DFT results

Formula & Method & Remark & Segregation energy relative to the most stable site in bulk Rh (negative = favourable) [eV] \\
\hline
N diffusion along the Σ5 (001) twist grain boundary in fcc Rh & PBEsol & the same calculation in r2SCAN missed its lab check & -0.96 \\